Computed values

ZrSn$_{2}$S$_{5}$Se in P3m1, biaxially strained by +0.8% in the (0001) plane; LDA+SOC; calculated minimum vertical band gap 1.074 eV
Bi$_{3}$S$_{3}$O$_{2}$ in I4/mmm, +3% strain along the [100] axis, no transverse cell relaxation; PET-OMAD-S+D3(BJ) (machine-learned potential) (remark: without LO-TO splitting); highest optical phonon frequency at Γ 514 cm⁻¹
Ba2CuAu in P63/mmc, +1.5% uniaxial strain along [1-100]; r2SCAN meta-GGA (remark: without LO-TO splitting); highest optical phonon frequency at Γ 131 cm⁻¹
Ba$_{2}$SrSeO$_{6}$ in Fm$\bar{3}$m; BLYP; orientationally averaged electronic relative permittivity ε$_{r}$,∞ 3.989; directionally averaged long-wavelength refractive index 1.997; optical anisotropy Δn (n$_{e}$ − n$_{o}$) 0.000
CaCl2-type platinic oxide, -1.5% axial strain in the [001] direction; PET-OMAD-S+D3(BJ) (machine-learned potential); lowest zone-center optical phonon frequency (negative if imaginary) 180.3 cm⁻¹
CuGePTe in R3m; DFT (PBEsol); average volume per atom 22.8 Å3/atom
LaPtAl$_{4}$Ge$_{2}$ in R$\bar{3}$m; SevenNet-l3i5 (machine-learned potential); incompressibility 90 GPa
Gd2BiO2 in I4/mmm, -0.5% uniaxial strain along [001]; HSE06 hybrid DFT; average volume per atom 20.8 Å3/atom
ZrPt$_{2}$Ag in I4/mmm; DFT (PBEsol); elastic stiffness constant C$_{13}$ 170.6 GPa; elastic stiffness constant C$_{33}$ 311.9 GPa; elastic stiffness constant C$_{44}$ 108.3 GPa; Drude ħω_p (rms average over x, y and z) 4.651 eV; intraband plasma energy for polarisation parallel to the basal plane 4.216 eV; c-axis Drude plasma frequency 5.417 eV
ordered MoSi$_{0.5}$Ge$_{1.5}$ in Amm2; r2SCAN-L; average volume per atom 14.8 Å3/atom
Cd2OTe in I-42d, +3% biaxial strain in the (001) plane; r2SCAN meta-GGA; strain-induced change in total energy 4.352 meV/atom; average in-plane stress (tensile positive) 0.914 GPa
ReVB2 in Amm2; HSEsol; calculated band gap 0.00 eV